Calculated properties

* melt-quenched amorphous Ge32Sb27Se41: r2SCAN with HSE06's shift (remark: a learned potential made the glass) refractive index (1550 nm) 4.196
* amorphous Ge25Sb17As14Se44: r2SCAN with HSE06's shift (remark: a learned potential made the glass; this method failed a lab check: Tauc gap, between like materials) calculated Tauc-plot optical bandgap 0.810 eV
* amorphous Zn50Zr30Hf20 oxide: r2SCAN with HSE06's shift (remark: a learned potential made the glass) calculated Tauc-plot optical bandgap 4.46 eV, refractive index (633 nm) 2.075
* melt-quenched amorphous Al0.36Ge0.3Zr0.19La0.15O1.745: r²SCAN (remark: a learned potential made the glass) DC dielectric constant 13.8
* melt-quenched amorphous N0.52Si0.48 (density 2.686 g/cm³): r²SCAN (remark: a learned potential made the glass) DC dielectric constant 9.10
* melt-quenched amorphous Al0.37Si0.37Mg0.26O1.555: r2SCAN+rVV10 (remark: a learned potential made the glass) mass density 2.832 g/cm^3, elastic modulus 105 GPa, avg. CN of cations 4.40, bond length (mean) 1.816 Å, ΔE_form -3.07 eV per atom
* melt-quenched amorphous Al0.5Mg0.21Si0.18K0.11O1.375: r2SCAN with HSE06's shift (remark: a learned potential made the glass) calculated Tauc-plot optical bandgap 5.46 eV, refractive index (633 nm) 1.591
* melt-quenched amorphous Si0.5K0.29Mg0.21O1.355: r²SCAN (remark: a learned potential made the glass) DC dielectric constant 6.31
* melt-quenched amorphous Hf0.74Y0.15Si0.11OxNy (N/(N+O) = 0.2): r2SCAN+rVV10 (remark: a learned potential made the glass) mass density 8.339 g/cm^3, elastic modulus 142 GPa, avg. CN of cations 5.92, bond length (mean) 2.117 Å, ΔE_form -3.24 eV per atom
* melt-quenched amorphous Si0.48N0.39B0.13 (density 2.763 g/cm³): r2SCAN+rVV10 (remark: a learned potential made the glass) elastic modulus 195 GPa, bond length (mean) 1.875 Å, ΔE_form -0.583 eV per atom, pressure (p) 3.1 GPa
* melt-quenched amorphous Ti0.76Hf0.24O2: r2SCAN with HSE06's shift (remark: a learned potential made the glass) calculated Tauc-plot optical bandgap 4.11 eV, refractive index (633 nm) 2.340
* melt-quenched amorphous Ta0.42Hf0.39Al0.19O2.115: r²SCAN (remark: a learned potential made the glass) DC dielectric constant 15.5
* melt-quenched amorphous Ge27Se26Si24Te23: r2SCAN with HSE06's shift (remark: a learned potential made the glass) refractive index (1550 nm) 3.373
* melt-quenched amorphous Sn0.57Zn0.35In0.08O1.61: r²SCAN (remark: a learned potential made the glass) DC dielectric constant 14.9
* melt-quenched amorphous Hf0.71Si0.17Al0.12O1.94: r2SCAN+rVV10 (remark: a learned potential made the glass) mass density 7.520 g/cm^3, elastic modulus 134 GPa, avg. CN of cations 5.69, bond length (mean) 2.015 Å, ΔE_form -3.51 eV per atom
* melt-quenched amorphous Y0.46Al0.28Zr0.26O1.63: r2SCAN+rVV10 (remark: a learned potential made the glass) mass density 4.804 g/cm^3, elastic modulus 132 GPa, avg. CN of cations 5.85, bond length (mean) 2.149 Å, ΔE_form -3.64 eV per atom